Calculated properties

When the etch step (*O)2SiF2 + HF(g) + HF(g) → (*O)SiF3 + *OH + HF(g) (HF breaking the Si-O back bond, with a second HF as the proton's relay; once the site has reacted with 1 HF) on a-SiO2 with 4.1 F atoms/nm² (site: Si, initial bonds: F 1.56 Å, F 1.57 Å, O 1.60 Å, O 1.60 Å, bond broken: 1.60 Å, cell area: 1.45 nm²) is calculated with r2SCAN+rVV10 (remark: one patch of a glass that a learned potential made; one site of one small amorphous model; the surface is metastable, as it has a lower form), the TS imaginary frequency (lower bound) is 589 cm⁻¹.